Crystal; Symmetry; Method; Volume [Å³ per atom]
Y12Hf15N28; R-3m; GGA-PBEsol; 13
AuSbTe; Pnma; r²SCAN; 29
TcAl6; Cmcm; r²SCAN; 16
NaCd3O4; Pm-3m; r²SCAN; 12
Pt6PbSn; Fm-3m; r²SCAN; 17
Cr4C3; C2/m; r²SCAN; 10
KNaCdTe2; Pnma; r2SCAN+rVV10; 33
In2Se7; P212121; r2SCAN+rVV10; 30